## ordered Ga0.5Al0.5Sb in P-4m2, Ta-for-Ga substitution, alloy with an ordered atomic arrangement
r2SCAN+rVV10 results
Bader charge of the Ta atom in charge state +1: 1.12 e
Bader charge of the Ta atom in charge state 0: 1.00 e